{"formula": "CTaV2", "sg": "Cm", "xc": "r2SCAN", "net moment [μB/atom]": 0.0}